Calculated properties

r2SCAN+rVV10 run on shorted MFM stack of RuAl(110)/o-Hf0.5Zr0.5O2(001) (Pca21)/RuAl(110), 8 cation planes thick, ordered alloy, CsCl-type RuAl strained to fit the film, abrupt single-domain model, polarization counted from cubic fluorite, with 1/2 N added for each outermost cation at its top interface, polarized toward the top interface, at the interface that the polarization points away from (remark: not checked against measurements) finished: 2D density of Zr(film)···Al(electrode) close contacts = 2.5 per nm², shortest contact distance between film Zr and electrode Al atoms = 2.96 Å, average contact length d_avg from zirconium in the film to aluminum in the electrode = 2.98 Å, 2D density of Hf(film)···Al(electrode) close contacts = 5.0 per nm², shortest contact distance between film Hf and electrode Al atoms = 3.08 Å, average contact length d_avg from hafnium in the film to aluminum in the electrode = 3.24 Å